DFT results

According to r²SCAN+rVV10, the (110) cubic Al4 As1 Sb3 surface in P-43m, #215 (terminated by Al2SbAs over Al and, on the other side, terminated by Al over 2 Sb) has an average surface energy of the two slab faces of 0.78 J/m², an onset of empty surface states below the bulk CB edge of 0.23 eV and a directionally averaged mean tensile surface stress f of 0.6 N/m. According to r2SCAN, the (111) surface of Ru2AlSn in Fm-3m (ending in half a plane of Ru over Al and, on the other side, ending in half a plane of Ru over Sn) has an average surface energy of the two slab faces of 2.31 J/m² and a directionally averaged mean tensile surface stress f of 2.3 N/m. According to r2SCAN, the (10-11) hexagonal Sr1 Zn5 surface in P6/mmm, #191 (terminated by Zn over Zn and Zn and, on the other side, terminated by SrZn2 over Zn) has an average surface energy of the two slab faces of 1.04 J/m² and a directionally averaged mean tensile surface stress f of 1.0 N/m. According to r2SCAN, the (101) tetragonal Ge1 Mg2 P4 Sn1 surface in I-4, #82 (terminated by a half layer of P over Mg, P and Sn and, on the other side, terminated by a half layer of P over Mg) has an average surface energy of the two slab faces of 0.91 J/m², a position of filled surface states above the valence band edge of 0.61 eV, an onset of empty surface states below the bulk CB edge of 0.60 eV and a directionally averaged mean tensile surface stress f of 1.4 N/m. At the r2SCAN level, the (110) tetragonal Fe1 Nb4 P1 surface in P4/mcc, #124 (terminated by 2 Nb over Nb and, on the other side, terminated by Nb over FeP) shows an average surface energy of the two slab faces of 2.55 J/m² and a directionally averaged mean tensile surface stress f of 0.9 N/m. At the r2SCAN level, the (123) surface of Ag2AlBO4 in I-4 (ending in O over Ag (out of AgO) and Ag and, on the other side, ending in O (out of AgO) over O, BO, Al and Ag) shows an average surface energy of the two slab faces of 0.73 J/m², a position of filled surface states above the valence band edge of 0.29 eV and a directionally averaged mean tensile surface stress f of 0.9 N/m. According to r2SCAN, the (100) L12 TiZn3 surface in Pm-3m, #221 (terminated by 2 Zn over TiZn and, on the other side, terminated by TiZn over 2 Zn) has an average surface energy of the two slab faces of 1.60 J/m² and a directionally averaged mean tensile surface stress f of 0.6 N/m. According to r2SCAN, the (10-10) hexagonal Ru3 Ta1 surface in P-6m2, #187 (terminated by TaRu over 2 Ru and, on the other side, terminated by 2 Ru over TaRu) has an average surface energy of the two slab faces of 2.54 J/m² and a directionally averaged mean tensile surface stress f of 3.9 N/m. At the r2SCAN level, the (10-10) hexagonal B2 Co3 Sc1 surface in P6/mmm, #191 (terminated by B over 2 Co and, on the other side, terminated by ScCo over B) shows an average surface energy of the two slab faces of 2.54 J/m² and a directionally averaged mean tensile surface stress f of 0.2 N/m. At the r2SCAN level, the (001) tetragonal B2 Ta3 surface in P4/mbm, #127 (terminated by TaB2 over 2 Ta and, on the other side, terminated by 2 Ta over TaB2) shows an average surface energy of the two slab faces of 3.84 J/m² and a directionally averaged mean tensile surface stress f of 5.0 N/m. At the r2SCAN level, the (001) surface of Pt2CuZn in I4/mmm (ending in 2 Pt over CuZn and, on the other side, ending in CuZn over 2 Pt) shows an average surface energy of the two slab faces of 2.01 J/m² and a directionally averaged mean tensile surface stress f of 2.2 N/m. At the r2SCAN level, the (0001) surface of BaV6O11 in P63/mmc (ending in BaVO3 over V and, on the other side, ending in V over O) shows an average surface energy of the two slab faces of 0.87 J/m² and a directionally averaged mean tensile surface stress f of 0.1 N/m. At the r2SCAN level, the (101) tetragonal Hf1 O4 Zr1 surface in I4_1md, #109 (terminated by 2 O over 2 O and Hf3Zr and, on the other side, terminated by 2 O over 2 O and HfZr3) shows an average surface energy of the two slab faces of 1.31 J/m², a position of filled surface states above the valence band edge of 0.55 eV and a directionally averaged mean tensile surface stress f of 4.8 N/m. According to r2SCAN, the (0001) surface of Y3Ag2Al7 in R-3m (ending in YAg2 over 3 Al and, on the other side, ending in 3 Al over Y) has an average surface energy of the two slab faces of 1.25 J/m² and a directionally averaged mean tensile surface stress f of 1.5 N/m. At the r2SCAN level, the (112) tetragonal Si3 Sr5 surface in I4/mcm, #140 (terminated by 2 Sr over Sr and, on the other side, terminated by Sr over 2 Sr) shows an average surface energy of the two slab faces of 0.67 J/m² and a directionally averaged mean tensile surface stress f of 0.9 N/m. At the r2SCAN level, the (101) tetragonal Be1 Mg1 P4 Si2 surface in I-4, #82 (terminated by P over Be and, on the other side, terminated by Mg over P and Si) shows an average surface energy of the two slab faces of 1.16 J/m² and a directionally averaged mean tensile surface stress f of 1.4 N/m. According to r²SCAN+U, the (111) monoclinic Cr1 Mn1 O6 Y2 surface in P2_1/c, #14 (terminated by O over 3 O and, on the other side, terminated by O over 2 O, O and O) has an average surface energy of the two slab faces of 1.41 J/m² and a directionally averaged mean tensile surface stress f of 2.1 N/m. According to r2SCAN, the (001) tetragonal Ca1 Ge3 Ir1 surface in I4mm, #107 (terminated by a half layer of Ge over 2 Ge and, on the other side, terminated by a half layer of Ge over Ca) has an average surface energy of the two slab faces of 1.27 J/m² and a directionally averaged mean tensile surface stress f of 0.0 N/m. According to r2SCAN, the (11-20) rhombohedral Ca1 In2 O6 Sn1 surface in R3, #146 (terminated by O over O and O and, on the other side, terminated by O over O, O and CaIn2Sn) has an average surface energy of the two slab faces of 1.35 J/m², a position of filled surface states above the valence band edge of 0.38 eV and a directionally averaged mean tensile surface stress f of 2.0 N/m. According to r2SCAN, the (11-1) surface of Ag3P11 in Cm (ending in half a plane of Ag over AgP and, on the other side, ending in half a plane of Ag over P) has an average surface energy of the two slab faces of 0.49 J/m² and a directionally averaged mean tensile surface stress f of 0.3 N/m. At the r2SCAN level, the (101) orthorhombic B16 Co5 surface in Pmma, #51 (terminated by B over B, Co (out of CoB2), B (out of CoB) and B and, on the other side, terminated by Co (out of CoB) over 2 B (out of CoB2), B, Co and B) shows an average surface energy of the two slab faces of 2.72 J/m² and a directionally averaged mean tensile surface stress f of 1.7 N/m. At the r2SCAN level, the (010) orthorhombic Al3 Hf2 surface in Fdd2, #43 (terminated by a half layer of Hf over Al) shows an average surface energy of the two slab faces of 2.14 J/m² and a directionally averaged mean tensile surface stress f of 1.6 N/m. According to r2SCAN, the (110) surface of AgGaSeS in Cc (ending in Ag over Se and, on the other side, ending in Se over Ga) has an average surface energy of the two slab faces of 0.39 J/m² and a directionally averaged mean tensile surface stress f of 0.1 N/m. According to r2SCAN, the (001) surface of RhPtIn4 in P4/mmm (ending in Pt over 2 In and, on the other side, ending in 2 In over Rh) has an average surface energy of the two slab faces of 1.27 J/m² and a directionally averaged mean tensile surface stress f of 0.3 N/m. At the r2SCAN level, the (311) cubic O6 Re1 Sr2 Yb1 surface in Fm-3m, #225 (terminated by SrO (out of SrO2) over O and, on the other side, terminated by O (out of SrO2) over Re) shows an average surface energy of the two slab faces of 1.15 J/m² and a directionally averaged mean tensile surface stress f of 0.9 N/m. According to r2SCAN, the (111) cubic N4 Nb3 Ti1 surface in Pm-3m, #221 (terminated by TiNb3 over 4 N and, on the other side, terminated by 4 N over TiNb3) has an average surface energy of the two slab faces of 2.52 J/m² and a directionally averaged mean tensile surface stress f of 0.6 N/m. At the r2SCAN level, the (010) surface of Y7Ru2Te2 in Imm2 (ending in Y over Y and Y and, on the other side, ending in YTe2 over Y) shows an average surface energy of the two slab faces of 0.77 J/m² and a directionally averaged mean tensile surface stress f of 0.3 N/m. At the r2SCAN level, the (110) cubic Ba2 Ir1 Pt1 Zn6 surface in Fm-3m, #225 (terminated by 4 Zn over Ba2IrPtZn2 and, on the other side, terminated by Ba2IrPtZn2 over 4 Zn) shows an average surface energy of the two slab faces of 1.05 J/m² and a directionally averaged mean tensile surface stress f of 0.6 N/m. At the r2SCAN level, the (111) cubic Bi1 Pt1 Sc1 surface in F-43m, #216 (terminated by Bi over Pt and, on the other side, terminated by Sc over Pt) shows an average surface energy of the two slab faces of 1.32 J/m² and a directionally averaged mean tensile surface stress f of 1.1 N/m. At the r2SCAN level, the (102) orthorhombic B4 Mo1 Nb1 Ta2 surface in Amm2, #38 (terminated by Mo over 2 B and, on the other side, terminated by Ta over 2 B and Nb) shows an average surface energy of the two slab faces of 3.44 J/m² and a directionally averaged mean tensile surface stress f of 2.8 N/m. At the r2SCAN level, the (001) monoclinic B6 Fe3 Y4 surface in C2/m, #12 (terminated by 2 Y over Fe and, on the other side, terminated by Fe over 2 Y) shows an average surface energy of the two slab faces of 1.15 J/m² and a directionally averaged mean tensile surface stress f of 0.7 N/m. According to r2SCAN, the (101) surface of Ta3PdCu in I4mm (ending in Pd over Ta and, on the other side, ending in Ta over Cu, Ta and Ta) has an average surface energy of the two slab faces of 2.71 J/m² and a directionally averaged mean tensile surface stress f of 1.8 N/m.